Calculated properties

Formula  Case  Theory  Remark  QCC C_Q for In-115 [MHz]
amorphous In-Ga oxide (In:Ga = 2:1)  In atom (bonded to 6 O at 2.12 to 2.36 Å) (the higher in coupling of 2 such), defect-free, quenched sample 3  HSE06 on r2SCAN geometries  such values missed their lab check, which had only other elements; a learned potential made the glass  191
amorphous InGaZnO_x (In/Ga/Zn molar ratio 2/3/1)  In atom (bonded to 6 O; to 5 O without the defect; 2.61 Å from the defect) at interstitial H (charge -1; as a hydroxyl; nearest metals Ga at 2.3 Å, Zn at 2.5 Å, In at 2.6 Å, Ga at 3.1 Å and In at 3.1 Å)  HSE06 on r2SCAN geometries  such values missed their lab check, which had only other elements; a learned potential made the glass; metals trap two of the electrons, and in HSE06 such forms are almost never as stable as charge +1; includes a lasting rearrangement of the glass  -330